Crystal, Symmetry, Case, Method, Result
hexagonal HoCuPb, P63mc, -, r²SCAN, energy of formation -0.51 eV/atom
hexagonal RePd, P-6m2, -, r²SCAN+rVV10, computed band gap 0.00 eV
(101)-oriented orthorhombic MgNiSi surface, Pnma, non-spin-polarized, r²SCAN, work function 3.59 eV
tetragonal Bi2ZnTiO6 (bismuth zinc titanate), I4mm, -, HSE06, computed band gap 2.74 eV
ZnBeS2, Pmc21, -, r²SCAN, energy of formation -1.08 eV/atom
Sc2Sb, P4/nmm, (001) surface, PBE, work function 2.99 eV
hexagonal Pd6Ge2P, P-62m, -, BEEF-vdW, energy of formation -0.48 eV/atom
trigonal Cu2GaAl2, P-3m1, -, r²SCAN, volume 14.6 Å³/atom
monoclinic La3SbS3, Cc, -, HSE06, computed least direct gap 1.26 eV
Cu2Si2S5, C2, -, r²SCAN+rVV10, energy of formation -0.59 eV/atom
monoclinic Cs6LaSc(AsO4)4, P2/m, -, r²SCAN, density 4.77 g/cm³; cohesive energy 4.63 eV/atom
H in Cu with 2000 ppm Y at 300 °C, -, -, PBE with harmonic solubility and trapping, log10 of the apparent Sieverts' constant in mol/(m³ Pa^½) -4.18
BaPt, P63/mmc, (10-12) surface, PBE, surface energy 0.60 J/m2
1.4-µm-thick InP doped at 2×10¹⁶ cm⁻³, -, -, VASP (PBE), breakdown voltage 40.6 V; log10 of the tunnelling current at breakdown 2.42 A/cm²; electrons' ionisation threshold 2.79 eV; electrons' drift velocity at breakdown 0.607 10⁷ cm/s; field at which holes ionise 10⁴ times per cm 0.300 MV/cm
"Si: silicon with 1 C and 2 Si added, in charge state +2, structure 3ec8ce", -, -, r²SCAN, energy from the start -0.44 eV
Ga15AlO16(OH)16, P2, -, r²SCAN, binding energy of a hydrogen-like donor 29.65 meV; orbital radius of a hydrogen-like donor 17.7 Å; static permittivity that screens a point charge 13.7
orthorhombic Rb2Zn3S4, Ibam, -, r²SCAN, computed least direct gap 3.29 eV
CaRu2P2, I4/mmm, -, r²SCAN, volume 16.2 Å³/atom
threefold-coordinated oxygen vacancy adjacent to Sn and Sr in HfO2 at Δμ(O) = −3 eV, -, -, "VASP (PBEsol, Makov-Payne)", optical depth of the first electron 2.76 eV; binding energy 2.60 eV
La2SbI2, P-3m1, -, rev-vdW-DF2, net moment 0.00 μB/atom
tetragonal AcRuGe, I41md, -, r²SCAN, density 9.24 g/cm³; energy above competing phases 126 meV/atom; cohesive energy 5.10 eV/atom; states at Fermi level 1.02 per eV per atom
tetragonal UFe2Ge2, I4/mmm, -, r²SCAN, density 9.68 g/cm³; energy above competing phases -25 meV/atom; cohesive energy 4.78 eV/atom; states at Fermi level 0.59 per eV per atom
rhombohedral Rb2Sn2O3, R-3m, nitrogen-on-oxygen substitution (N(O)), r²SCAN, room-temperature width of the acceptor's emission band 0.36 eV; defect's Huang-Rhys factor 6.3
"Cu/Cu(100) at +2% strain, 470 K and 0.2 ML/s", -, -, VASP (PBE), terrace barrier 0.575 eV; descent barrier 0.671 eV; log10 of the islands per cm² 11.76; seed left bare at 1 ML 4.05 %; atoms swapped into the seed 0.0 %